Computed values

We ran SOGGA11 on LiBa2AgP2 [P-6m2] and found that its heat of formation is -0.97 eV atom⁻¹. When TaNb3Pt8 [Immm] is calculated with HSE12s, the theoretical E_gap is 0.00 eV. When LiAgC2 [P-6m2] (-1.5% biaxial strain in the (0001) plane) is calculated with DFT (PBEsol), the average volume per atom is 15.7 Å^3/atom. When tetragonal La3Mg4Lu [P4/mmm] (+1.5% (001) biaxial strain) is calculated with r2SCAN meta-GGA, the strain perpendicular to the (001) plane is -1.870 %. We ran r2SCAN meta-GGA on tetragonal Cr2Rh3 [I4/mmm] (shear strain of +2.25% between the [110] and [001] directions) and found that its density of states within about 0.2 eV of the Fermi energy is 0.921 states/eV per atom, its energy relative to the unstrained structure is 3.428 meV per atom and its shear stress component is 3.768 GPa. We ran DFT (PBEsol) on Ir2ZnAl [Pm-3m] (remark: doubtful) and found that its density of states within about 0.4 eV of the Fermi energy is 0.266 states/eV per atom. When hexagonal manganese diboride (MnB2) [P6/mmm] (-1.2% strain applied along the [0001] axis) is calculated with DFT-LDA, the σ (uniaxial, tension positive) is -3.687 GPa. We ran GAM on B4NP2As [Pm] and found that its directional harmonic mean hole mass ⟨1/m_h*⟩⁻¹ is 0.321 mₑ. When hexagonal HfNbGaC [P-6m2] is calculated with PET-OMat-S (machine-learned potential), the G_H is 100.7 GPa, the E_Hill is 247.5 GPa, the elastic stiffness coefficient c11 is 279.5 GPa, the elastic stiffness coefficient c12 is 84.97 GPa, the elastic stiffness coefficient c13 is 95.74 GPa and the elastic stiffness coefficient c33 is 259.9 GPa. When TiMnCo4 [F-43m] (+3% biaxial strain in the (001) plane) is calculated with AM05, the net magnetic moment μ is 1.32 μB/atom. When tetragonal ordered Mg0.5Cd0.25Hg0.25Te [I-4] (-1.5% (001) biaxial strain) is calculated with DFT (PBEsol), the theoretical minimum direct band gap is 1.096 eV. When tetragonal Sr2Ag2CoO2Se2 [I4/mmm] is calculated with r2SCAN meta-GGA, the net magnetic moment μ is 0.31 μB/atom. We ran DFT (PBEsol) on tetragonal LiAg2TaSe4 [I-4] and found that its directional harmonic mean hole mass ⟨1/m_h*⟩⁻¹ is 0.785 mₑ. When hexagonal CsRbNaAs [P63mc] (under 2 GPa pressure) is calculated with HSE06 hybrid DFT, the lattice parameter along the a axis is 5.299 Å, the c lattice constant is 11.31 Å, the ρ_calc is 3.817 g/cm3, the nearest-neighbor distance averaged over all atoms is 3.313 Å, the d_min(Rb–first shell) is 3.536 Å and the longest Rb bond length in the first coordination shell is 3.859 Å. We ran HSE06+D3 on rhombohedral Sr2SnI6 [R-3m] (under 2 GPa pressure) and found that its average volume per atom is 40.0 Å^3/atom. When A15 V3Ge [Pm-3n] is calculated with rMS-RPBEl, the density of states within about 0.2 eV of the Fermi energy is 1.461 states/eV per atom. When hexagonal Ca3Au2AgTl3 [P-62m] is calculated with DFT (PBEsol), the average volume per atom is 23.8 Å^3/atom. We ran PET-MAD-S 1.6 (machine-learned potential) on tetragonal Sr2MgPd4Sb3 [P-4m2] (+3.6% (100) biaxial strain) and found that its energy relative to the unstrained structure is 22.75 meV per atom and its average in-plane stress (σ_xx + σ_yy)/2 (tensile > 0) is 4.163 GPa. We ran HSE06 hybrid DFT on monoclinic ordered Zn0.5Hg0.5S0.5Se0.5 [P2/m] (remark: doubtful: it includes the strain energy of another functional's geometry) and found that its heat of formation is -0.23 eV atom⁻¹. When orthorhombic SnPb2TeO4Br2 [Amm2] (-1.2% (100) biaxial strain) is calculated with r2SCANh, the theoretical minimum direct band gap is 2.527 eV. We ran HSE06 hybrid DFT on monoclinic ordered In0.5Al0.5Se [Cm] and found that its theoretical minimum direct band gap is 1.590 eV. When hexagonal BaPdO3 [P63/mmc] is calculated with WC, the heat of formation is -1.65 eV atom⁻¹. We ran HSE06 hybrid DFT on monoclinic Pb2CdS2Se [C2/m] and found that its ΔE relative to the Imm2 configuration is -1.926 meV per atom. When tetragonal MgSn4S5 [I4/m] is calculated with HSE06 hybrid DFT, the heat of formation is -0.56 eV atom⁻¹. When PdNiCuSb [Pmmm] is calculated with DFT-LDA, the heat of formation is -0.14 eV atom⁻¹. We ran DD-r2SCANH on orthorhombic Na2PtS2 [Immm] and found that its theoretical minimum direct band gap is 2.898 eV. We ran DFT (PBEsol) on monoclinic Pt2FeNi2Si2 [C2/m] (up-up-down magnetic order) and found that its nearest-neighbor distance averaged over all atoms is 2.358 Å. When tetragonal Sb2Al2NAs3 [P-4m2] is calculated with SevenNet-l3i5 (machine-learned potential), the average volume per atom is 24.2 Å^3/atom. When rhombohedral Sr3Bi2S4Te2 [R-3m] is calculated with SevenNet-l3i5+D3(BJ) (machine-learned potential), the heat of formation is -1.40 eV atom⁻¹. We ran r2SCAN+rVV10 on monoclinic Zr3SnSe2Te6 [P2/m] and found that its average of the 6 shortest interatomic distances from the Sn site is 2.963 Å. When hcp Al [P63/mmc] (+1.6% uniaxial strain along [0001]) is calculated with r2SCAN meta-GGA (remark: doubtful: the k-mesh, or the interpolation on it, may be too coarse), the energy relative to the unstrained structure is 2.822 meV per atom and the σ (uniaxial, tension positive) is 2.627 GPa. We ran rev-vdW-DF2 on cubic KFeO3 [Pm-3m] and found that its average volume per atom is 11.0 Å^3/atom.